{"compound": "MeOH adsorbed on bare Ge(111), with adatoms and rest atoms (2×2)", "system": "undissociated, 0.60 molecules/nm²", "method": "HSE06-D3//r²SCAN+rVV10", "remark": "the same calculation in r2SCAN+rVV10 missed its lab check", "E_slab+ads − E_slab − E_ads,free [eV]": -0.42}
{"compound": "C diffusion along the Σ11 (113)[1-10] symmetric tilt grain boundary in fcc Ag", "method": "PBEsol", "remark": "the same calculation in r2SCAN missed its lab check", "ΔE_seg (reference: most stable solute site in bulk Ag, negative = segregation favored) [eV]": -0.40}